First-principles data

crystal, symmetry, case, functional, remark, "log₁₀ Keq for the pairing reaction X + Y ⇌ XY at 100 °C (dilute limit, concentrations normalized per host atom)", "log₁₀ Keq for the pairing reaction X + Y ⇌ XY at 400 °C (dilute limit, concentrations normalized per host atom)"
Mo, "Im-3m, cubic", "C-P pair (interstitial C and P on Mo's site), 108-site supercell", r²SCAN, "not checked against measurements; the interaction reaches far, so further shells and periodic images may matter; only an order of magnitude, with no vibrational entropy", 12.6, 7.1